DD-PBE0 on HSE06 geometries predicts that a complex of interstitial copper and a substitutional gallium impurity at the silicon site in alpha-quartz silicon dioxide in P3221, trigonal (defect charge +1, electron spin 1/2, point symmetry ~C1) has a total spin population on the Cu atoms of 0.84 electrons, a total spin population on the Ga atoms of 0.00 electrons, a total spin population on the O atoms of 0.16 electrons and a total spin population on the Si atoms of 0.00 electrons.

r²SCAN ΔSCF on r²SCAN+rVV10 geometries predicts that a Ti atom (bonded to 4 N, and to 2 Si of the surface) of intact adsorbed Ti(NMe2)4 on TiSi2(001) (Strukturbericht C54, clean surface) (at a coverage of 0.64/nm²) (remark: not checked against measurements; the thin slab distorts; the surface is metastable, as it has a lower form; partly dissociated, with a bond stretched by over 18%; less sure for a transition metal in a compound) has a core-level Ti 2p3/2 binding-energy shift (relative to Ti bonded to 4 N in gaseous Ti(NMe2)4, after adding the adsorbate-free surface's work function) of -1.75 eV, an initial-state part of the Ti 2p3/2 shift (relative to Ti bonded to 4 N in gaseous Ti(NMe2)4, after adding the adsorbate-free surface's work function) of 1.16 eV and a final-state (screening) part of the Ti 2p3/2 shift (relative to Ti bonded to 4 N in gaseous Ti(NMe2)4, after adding the adsorbate-free surface's work function) of -2.91 eV.

PBEsol predicts that Cu substituting for Sc at the coincidence interface of Al3Sc(111) with Si-terminated 3C-SiC(111) (1 solute per 1.16 nm², 4:13 surface unit cell match, twist angle 13.9°, SiC strain 4.1% and 4.1%) (remark: the same calculation in r2SCAN missed its lab check; an idealized interface, with no sites tried inside the SiC; the conductor would break within itself first; includes a transfer of charge that parted faces wouldn't have) has a Rice-Wang change in work of separation per solute atom, solute on the SiC fracture surface (negative if embrittling) of 1.66 eV.

r2SCAN predicts that BP (space group F-43m) doped with C to 2.7×10²¹ cm⁻³ (6.25% substitution of P) (non-SOC calculation, ordered array of neutral impurities, host at its undoped r2SCAN lattice constants) (remark: the same calculation in HSE06 missed its lab check) has a calculated change in Eg on adding as many holes to the undoped host in jellium of 0.039 eV, a Drude effective mass of the pure host with as many valence-band holes on a homogeneous negative background of 0.448 m0 and an unscreened plasma energy Ep of the host crystal with the same hole density compensated by jellium instead of dopant ions of 2.87 eV.

DD-r²SCAN predicts that indium on the phosphorus site in zincblende indium(III) phosphide (lowest-energy configuration for each charge state) (remark: the spin is unsure) has a (0/1−) charge transition level above the VBM of 1.02 eV, a dε(0/-1)/dP, referenced to the VBM of 3 meV/GPa and a pressure coefficient of EC − ε(0/-1) of 84 meV/GPa.

HISS predicts that N on Si's site near the interface of pseudomorphic Si0.75Ge0.25 on Si(001) (0.3 Å into the Si from interface 1, at a site bonded to 4 Si, Fermi level at the VBM of Si0.75Ge0.25, against N2 molecules and Si) (remark: one site in one model; not checked against measurements) has an E_f (q = +1) of 1.64 eV, an E_f (q = 0) of 1.79 eV and an E_f (q = -1) of 2.70 eV.

HSE06 predicts that a C dangling bond (backed by three Si) with added SH near the interface of Al2O3 on 4H-SiC(0001) (1.1 Å from the Al2O3/4H-SiC(000-1) C-face interface (interface 2), on the 4H-SiC side) (remark: one site in one model; the passivant doesn't stay bonded at the defect; the defect moves or rebonds away from this site; its depth differs with its charge) has a total spin moment in charge state -1 of 1 μ_B and a highest Hirshfeld atomic spin density, on C, q = -1 of 0.45 μ_B.

r2SCAN predicts that SiC in F-43m (in tension along [211], other stresses relaxed) has a relative change in volume ΔV/V0 under 1% tensile strain of 0.7 %, a relative change in volume ΔV/V0 under 2.5% tensile strain of 1.8 %, a relative change in volume ΔV/V0 under 5% tensile strain of 3.7 %, a relative change in volume ΔV/V0 under 7.5% tensile strain of 5.8 %, a relative change in volume ΔV/V0 under 10% tensile strain of 7.7 % and a relative change in volume ΔV/V0 under 12.5% tensile strain of 9.8 %.

RPBE//rev-vdW-DF2 predicts that the reaction NH3* + F* → NH2* + HF* on Rh(100) (remark: a lower minimum lies just before the saddle) has an activation energy relative to the separately adsorbed reactants of 0.68 eV.

ωB97M-V//ωB97X-D3(BJ) gives the reactant complex (RC) of the oxidative addition Mo(CH2CHCHCH2)2(g) + Si2H6(g) → Mo(CH2CHCHCH2)2(SiH3)2(g) (S = 1) (remark: not checked against measurements) a ΔH(298 K) relative to separated reactants of -46.8 kJ mol⁻¹.

HSE06 gives Hg on Hf's site in monoclinic HfO2 in P21/c (charge -1, spin 1/2, about C1 symmetry, nucleus: Hg with 6 O at 2.12 to 2.40 Å, part of the defect, 2.21 Å from the atom with the most spin) (remark: the isotropic part lacks core polarization) an A_iso(¹⁹⁹Hg) of -1758 MHz and an anisotropic ¹⁹⁹Hg hyperfine constant b (A∥ = a + 2b) of -116 MHz.

r²SCAN+rVV10 predicts that SiH2(NHtBu)2 adsorbed on fluorinated bixbyite In2O3(111), with 3.4 bridging F per nm² (adsorbed as the whole molecule, 0.56 per square nanometre) (remark: not checked against measurements; at best metastable, as a reacted form is lower in r2SCAN+rVV10) has a ΔE_ads (negative means binding) of -2.13 eV.

transition-state theory with Eckart tunneling on ωB97M-V//ωB97X-D3(BJ) predicts that the gas-phase reaction GeH2(OCH3)2 + CH3OH → GeH(OCH3)3 + H2 (remark: this method missed its lab check on rates) has a log10(k∞/k_coll) at 100 °C of -24.3, a log10(k∞/k_coll) at 200 °C of -20.4, a log10(k∞/k_coll) at 300 °C of -17.8 and a log10(k∞/k_coll) at 400 °C of -15.9.

r²SCAN+rVV10 gives the reaction O-H* + Sn(tBu)(NMe2)3 → O-Sn(tBu)(NMe2)2* + HNMe2 (first ligand exchange) on amorphous InGaZnO4 with 6.9 × 10¹⁴ OH groups/cm² (in-plane supercell area of 1.16 nm²) (remark: one patch of a glass that a learned potential made) a d_Sn–O (newly formed bond, final state) of 1.95 angstrom.

TASK predicts that Ga_Si near the Si3N4/GaN polar-face interfaces (5.0 Å into the amorphous Si3N4 from interface 2, the N face, (000-1), of GaN against Si3N4, at a site bonded to 4 N) (remark: one site in one model; involves a charge at which the stack's own anions bond to each other; the same calculation in HSE06 missed its lab check) has a (+1/0) charge transition level above the VBM of GaN of 0.96 eV.

rev-vdW-DF2 gives the reaction AlHI2* → AlI2* + H* on Al-terminated D023-ZrAl3(110) (remark: this method puts whole depositions too far uphill) a ΔEr (each adsorbed species calculated separately) of 0.14 eV.

HSE06 on r²SCAN geometries predicts that an H atom (of a hydroxyl; nearest O at 1.031 and 1.47 Å; its O has Ga at 1.98 Å (which has 4 O), In at 2.24 Å (5 O), In at 2.31 Å (6 O)) at interstitial H (charge +1; as a hydroxyl; nearest metals In at 2.6 Å, In at 2.7 Å, Ga at 2.7 Å, In at 2.8 Å and In at 3.0 Å) in amorphous InGaZnO_x (In/Ga/Zn molar ratio 2/1/2) (remark: such values missed their lab check, which had only other elements; a learned potential made the glass) has a nuclear quadrupole coupling constant C_Q of ²H of 0.131 MHz and a quadrupole asymmetry parameter η of 0.12.

r²SCAN+rVV10 gives the etch step (*O)2(*SiCl)SiCl + Cl2(g) → (*O)2SiCl2 + *SiCl2 (Cl2 breaking the Si-Si dimer bond; O inserted in two of its back bonds) on silicon (100) surface in the 2×1 reconstruction with one chlorine atom at each end of every dimer (simulation cell of 1.18 nm²) (remark: not checked against measurements) an E_ads of the reactant (negative if bound) of -0.16 eV and a ΔE_rxn from isolated reactants to product of -2.90 eV.

HSE06 (partly with r²SCAN force constants) + T-matrix and Boltzmann transport predicts that C on O's site in wurtzite ZnO in P63mc (charge +4, C relaxed off the site, like an interstitial beside a vacancy, no free-carrier scattering, 1e20 defects/cm³, averaged over directions) (remark: the same calculation in r2SCAN missed its lab check on dopants that give free carriers; the defect's scattering is probably a little low; from a small supercell, whose images affect the defect strongly; rough, as an atom is too loosely held to be harmonic; the force constants are rough) has a lattice thermal conductivity at room temperature with a boundary scattering length of 20 nm of 6.68 W/m·K, a lattice thermal conductivity at room temperature with a boundary scattering length of 100 nm of 9.59 W/m·K and a lattice thermal conductivity at room temperature with a boundary scattering length of 1000 nm of 12.1 W/m·K.

PBEsol gives a triangular 6-atom Ir island on the (111) surface of Ir in Fm-3m (unreconstructed, one layer high on the crystal's own sites, 6×6 cell, bounded by A steps (square microfacets)) an E_vac − EF of 5.26 eV.

r2SCAN gives a vacant O site near the interface of SiO2 on 4H-SiC (0001) and (000-1) (5.2 Å into the amorphous SiO2 from interface 1, the Si face, (0001), of 4H-SiC against SiO2, total charge 0, reaction: Si-Si + NH3 → Si-NH2 + H-Si) (remark: one path at one site in one model; an end point may not be fully relaxed; the path dips below its start; the reactants have a lower arrangement; not checked against measurements) a total-energy change from initial to final state of -1.59 eV.

DD-r²SCAN gives a substitutional silver impurity at the aluminum site in alpha-aluminium oxide in R-3c, rhombohedral (spin magnetic moments of 1 and 0 μB in charge states -1 and -2, respectively) (remark: such values missed their lab check) a spectral width of the emission at T = 0 K (e⁻ capture, initial q = -1) of 0.65 eV and a PL FWHM (0 K, hole capture, initial charge -2) of 0.60 eV.

HSE06 on r²SCAN geometries gives titanium interstitial in amorphous Si4O5N2 (charge +1, Fermi level at the gap centre, ⟨lowest-energy site⟩ averaged over the simulation cells) (remark: not checked against measurements; a learned potential made the glass) a solution energy relative to a free Ti atom of -3.92 eV.

LAK with a full core hole on r²SCAN geometries gives an O atom (neighbours Zn at 2.03 Å (which has 4 O), In at 2.14 Å (5 O), In at 2.25 Å (6 O), In at 2.29 Å (6 O); 2.67 Å from the defect) at an O vacancy (charge 0; the missing O was bonded to 3 In and 1 Zn; nearest metals In at 1.7 Å, In at 2.2 Å, Zn at 2.3 Å, In at 2.7 Å and Zn at 3.4 Å) in amorphous InZnO_x (In/Zn = 2/1) (remark: such values missed their lab check; a learned potential made the glass; it may ionize in a larger cell) an O K-edge absorption onset shift relative to the same atom without the defect of 0.01 eV and an O K-edge XAS centroid shift vs. the same atom in the defect-free structure of -0.31 eV.